With anisotropic Eliashberg theory in r²SCAN, we obtain for Si2B (I41/amd) (spin-orbit: if heavy) an anisotropic Migdal–Eliashberg critical temperature T<sub>c</sub> (r²SCAN, SOC-corrected where applicable) of 0.8 K. Calculations on aluminum boride (Al<sub>2</sub>B<sub>3</sub>) (R-3m, No. 166) (spin-orbit: if heavy) with anisotropic Eliashberg theory in r²SCAN yield an anisotropic Migdal–Eliashberg critical temperature T<sub>c</sub> (r²SCAN, SOC-corrected where applicable) of 5.4 K. With anisotropic Eliashberg theory in r²SCAN, we obtain for yttrium indium oxide (Y<sub>3</sub>InO) (Pm-3m, No. 221) (spin-orbit: if heavy) an anisotropic Migdal–Eliashberg critical temperature T<sub>c</sub> (r²SCAN, SOC-corrected where applicable) of 0.7 K. With anisotropic Eliashberg theory in r²SCAN, we obtain for Nb<sub>3</sub>Ag intermetallic (Cmmm, No. 65) (spin-orbit: if heavy) an anisotropic Migdal–Eliashberg critical temperature T<sub>c</sub> (r²SCAN, SOC-corrected where applicable) of 1.2 K. Calculations on Sm-type Li with anisotropic Eliashberg theory in r²SCAN yield an anisotropic Migdal–Eliashberg critical temperature T<sub>c</sub> (r²SCAN, SOC-corrected where applicable) of 0.2 K. Calculations on In2AlS4 (Fd-3m) (spin-orbit: if heavy) with anisotropic Eliashberg theory in r²SCAN yield an anisotropic Migdal–Eliashberg critical temperature T<sub>c</sub> (r²SCAN, SOC-corrected where applicable) of 0.3 K. With anisotropic Eliashberg theory in r²SCAN, we obtain for yttrium nickel beryllium silicide (Y<sub>3</sub>Ni<sub>2</sub>Be<sub>2</sub>Si<sub>4</sub>) (Immm, No. 71) (spin-orbit: if heavy) an anisotropic Migdal–Eliashberg critical temperature T<sub>c</sub> (r²SCAN, SOC-corrected where applicable) of 0.0 K. With anisotropic Eliashberg theory in r²SCAN, we obtain for vanadium silicide (VSi<sub>2</sub>) (F222, No. 22) (spin-orbit: if heavy) an anisotropic Migdal–Eliashberg critical temperature T<sub>c</sub> (r²SCAN, SOC-corrected where applicable) of 0.0 K. With anisotropic Eliashberg theory in r²SCAN, we obtain for MoTc4Si3 (Cmcm) an anisotropic Migdal–Eliashberg critical temperature T<sub>c</sub> (r²SCAN, SOC-corrected where applicable) of 2.5 K. Calculations on CoBe<sub>2</sub> intermetallic (P-62m, No. 189) (spin-orbit: if heavy) with anisotropic Eliashberg theory in r²SCAN yield an anisotropic Migdal–Eliashberg critical temperature T<sub>c</sub> (r²SCAN, SOC-corrected where applicable) of 0.2 K. With anisotropic Eliashberg theory in r²SCAN, we obtain for Sc<sub>3</sub>Zr<sub>4</sub>Tc<sub>16</sub>Al intermetallic (P3m1, No. 156) (spin-orbit: if heavy) an anisotropic Migdal–Eliashberg critical temperature T<sub>c</sub> (r²SCAN, SOC-corrected where applicable) of 15.5 K. Calculations on Mg<sub>3</sub>B<sub>2</sub>O<sub>2</sub> (R-3m, No. 166) with anisotropic Eliashberg theory in r²SCAN yield an anisotropic Migdal–Eliashberg critical temperature T<sub>c</sub> (r²SCAN, SOC-corrected where applicable) of 31.2 K. Calculations on Zr<sub>3</sub>Zn intermetallic (P4/mmm, No. 123) (spin-orbit: if heavy) with anisotropic Eliashberg theory in r²SCAN yield an anisotropic Migdal–Eliashberg critical temperature T<sub>c</sub> (r²SCAN, SOC-corrected where applicable) of 4.4 K. With anisotropic Eliashberg theory in r²SCAN, we obtain for Ti<sub>2</sub>Nb<sub>2</sub>C<sub>3</sub>Cl<sub>2</sub> (R-3m, No. 166) an anisotropic Migdal–Eliashberg critical temperature T<sub>c</sub> (r²SCAN, SOC-corrected where applicable) of 9.9 K. Calculations on L12 MgAl<sub>3</sub> with anisotropic Eliashberg theory in r²SCAN yield an anisotropic Migdal–Eliashberg critical temperature T<sub>c</sub> (r²SCAN, SOC-corrected where applicable) of 0.4 K. Calculations on scandium zirconium carbide (Sc<sub>2</sub>ZrC<sub>4</sub>) (P4/mmm, No. 123) (spin-orbit: if heavy) with anisotropic Eliashberg theory in r²SCAN yield an anisotropic Migdal–Eliashberg critical temperature T<sub>c</sub> (r²SCAN, SOC-corrected where applicable) of 1.0 K.